Calculated properties

Calculations on a F substitutional on O adjacent to a F substitutional on O in MgO (charge +1, spin 1/2, about D2h symmetry, nucleus: O with 6 Mg at 2.09 to 2.12 Å, 3.64 Å from the atom with the most spin, mean of 8 alike) with r2SCAN on HSE06 geometries (remark: this charge is never the stable one; the sign means little, as η is near 1) yield a ¹⁷O nuclear quadrupole coupling e²Qq/h of -0.18 MHz.
With DD-PBE0 on HSE06 geometries, we obtain for a Ta substitutional on Hf adjacent to a N interstitial in baddeleyite-type HfO2 (charge +1, spin 1/2, about C1 symmetry, nucleus: O with 2 Hf at 2.07 Å and 1 Ta at 2.09 Å, 2.61 Å from the atom with the most spin) (remark: this charge is never the stable one; the sign means little, as η is near 1) a ¹⁷O nuclear quadrupole coupling e²Qq/h of -1.48 MHz.
With DFT-HSE06, we obtain for a Cl substitutional on O adjacent to a Ge substitutional on Al in sapphire (Al2O3) (charge +1, spin 1/2, about C1 symmetry, nucleus: O with 1 Ge at 1.83 Å and 3 Al at 1.85 to 2.02 Å, 1.83 Å from the atom with the most spin) (remark: this charge is never the stable one; the sign means little, as η is near 1) a ¹⁷O nuclear quadrupole coupling e²Qq/h of -2.82 MHz and a quadrupole asymmetry parameter of 0.96.
With r2SCAN on HSE06 geometries, we obtain for a C substitutional on O adjacent to a vacant O site in beta-Ga2O3 [C2/m, No. 12] (charge -1, spin 1/2, on the O site with 3 Ga at a mean 1.91 Å and the O site with 4 Ga at a mean 2.01 Å, about Cs symmetry, nucleus: O with 3 Ga at 1.89 to 1.93 Å, 7.4 Å from the atom with the most spin) (remark: this charge is never the stable one) a ¹⁷O nuclear quadrupole coupling e²Qq/h of 5.31 MHz and a spin density integrated over the atom's Voronoi cell of 0.005 electrons.
With r2SCAN on HSE06 geometries, we obtain for Cr on Sn's site in rutile SnO2 [P42/mnm] (charge -1, spin 3/2, about D2h symmetry, nucleus: O with 3 Sn at 2.06 to 2.07 Å, 4.27 Å from the atom with the most spin, mean of 8 alike) a ¹⁷O nuclear quadrupole coupling e²Qq/h of 6.35 MHz and a spin density integrated over the atom's Voronoi cell of 0.001 electrons.
With r2SCAN on HSE06 geometries, we obtain for an Al substitutional on Y adjacent to a vacant O site in C-type Y2O3 (charge +1, spin 1/2, on the Y site with 6 O at a mean 2.28 Å, about C1 symmetry, nucleus: O with 1 Al at 1.88 Å and 3 Y at 2.39 to 2.55 Å, 4.38 Å from the atom with the most spin) a ¹⁷O nuclear quadrupole coupling e²Qq/h of -2.62 MHz and a spin density integrated over the atom's Voronoi cell of 0.027 electrons.
Calculations on a vanadium substitutional on Zr in monoclinic ZrO2 [P2_1/c, No. 14] (charge 0, spin 1/2, about C1 symmetry, nucleus: O with 1 V at 1.90 Å and 2 Zr at 2.09 to 2.10 Å, 1.9 Å from the atom with the most spin) with r2SCAN on HSE06 geometries yield a ¹⁷O nuclear quadrupole coupling e²Qq/h of -1.99 MHz and a spin density integrated over the atom's Voronoi cell of 0.004 electrons.
Calculations on a Si substitutional on Hf adjacent to a vacant O site in ordered Hf0.5Zr0.5O2 [Pc, No. 7] (polar orthorhombic phase, Hf and Zr in alternate (001) planes, charge -1, spin 1/2, on the O site with 2 Hf and 1 Zr at a mean 2.11 Å, about C1 symmetry, nucleus: O with 1 Si at 1.73 Å, 1 Hf at 2.09 Å and 1 Zr at 2.28 Å, 1.73 Å from the atom with the most spin) with r2SCAN on HSE06 geometries (remark: the sign means little, as η is near 1) yield a ¹⁷O nuclear quadrupole coupling e²Qq/h of -2.83 MHz.
Calculations on a B substitutional on Si adjacent to a B substitutional on Si in hafnon (HfSiO4) (charge -1, spin 1/2, about C1 symmetry, nucleus: O with 1 B at 1.44 Å and 2 Hf at 2.13 to 2.21 Å, 2.48 Å from the atom with the most spin) with r2SCAN on HSE06 geometries (remark: this charge is never the stable one) yield a ¹⁷O nuclear quadrupole coupling e²Qq/h of -3.17 MHz and a spin density integrated over the atom's Voronoi cell of 0.079 electrons.
With r2SCAN on HSE06 geometries, we obtain for a Hf substitutional on Si adjacent to an O interstitial in beta-Si3N4 (charge -1, spin 1/2, about C1 symmetry, nucleus: O with 1 Si at 1.79 Å, 1 Hf at 2.04 Å and 1 N at 2.06 Å, part of the defect and with the most spin) (remark: this charge is never the stable one) a ¹⁷O nuclear quadrupole coupling e²Qq/h of -5.68 MHz and a spin density integrated over the atom's Voronoi cell of 0.467 electrons.
Calculations on an Ir substitutional on Zn in ZnO (charge 0, spin 3/2, about C3v symmetry, nucleus: O with 4 Zn at 1.96 to 1.98 Å, 5.02 Å from the atom with the most spin, mean of 6 alike) with DFT-HSE06 (remark: the sign means little, as η is near 1) yield a ¹⁷O nuclear quadrupole coupling e²Qq/h of 0.18 MHz and a quadrupole asymmetry parameter of 0.91.
Calculations on an Os substitutional on Ti in rutile TiO2 [P4_2/mnm, No. 136] (charge +1, spin 3/2, about D2h symmetry, nucleus: O with 3 Ti at 1.89 to 2.01 Å, 4.61 Å from the atom with the most spin, mean of 4 alike) with DD-PBE0 on HSE06 geometries (remark: the sign means little, as η is near 1) yield a ¹⁷O nuclear quadrupole coupling e²Qq/h of 1.44 MHz.
Calculations on an O substitutional on As adjacent to a Si substitutional on Ga in GaAs (charge -1, spin 1/2, about Cs symmetry, nucleus: O with 1 Si at 1.60 Å and 1 Ga at 1.95 Å, part of the defect, 2.95 Å from the atom with the most spin) with PBEsol on HSE06 geometries (remark: this charge is never the stable one; not a gapped ground state in this method) yield a ¹⁷O nuclear quadrupole coupling e²Qq/h of -5.74 MHz and a spin density integrated over the atom's Voronoi cell of 0.019 electrons.
Calculations on a Tc substitutional on In in c-In2O3 (charge +3, spin 1/2, on the In site with 6 O at a mean 2.19 Å, about C2 symmetry, nucleus: O with 1 Tc at 1.78 Å and 1 In at 2.40 Å, 1.78 Å from the atom with the most spin, mean of 2 alike) with PBEsol on HSE06 geometries (remark: the sign means little, as η is near 1) yield a ¹⁷O nuclear quadrupole coupling e²Qq/h of -2.89 MHz.
Calculations on a F substitutional on O adjacent to a vacant O site in zircon-type ZrSiO4 (charge -2, spin 1/2, about Cs symmetry, nucleus: O with 1 Si at 1.73 Å and 2 Zr at 2.10 to 2.23 Å, 3.89 Å from the atom with the most spin, mean of 2 alike) with r2SCAN on HSE06 geometries yield a ¹⁷O nuclear quadrupole coupling e²Qq/h of -2.75 MHz and a spin density integrated over the atom's Voronoi cell of 0.011 electrons.
Calculations on Cd on Ti's site in tetragonal SrTiO3 [I4/mcm] (charge -1, spin 1/2, about C1 symmetry, nucleus: O with 1 Ti at 1.91 Å, 1 Cd at 2.22 Å and 2 Sr at 2.45 to 2.51 Å, 2.24 Å from the atom with the most spin) with r2SCAN on HSE06 geometries (remark: this charge is never the stable one; some of the distortion may be the host's own) yield a ¹⁷O nuclear quadrupole coupling e²Qq/h of -8.01 MHz and a spin density integrated over the atom's Voronoi cell of 0.393 electrons.